{"formula": "CdMgSSe", "sg": "P3m1", "xc": "DD-PBE0", "calculated band gap [eV]": 2.57}
{"formula": "AlCuSc2", "sg": "P4/mmm", "xc": "HSE", "calculated band gap [eV]": 0.00}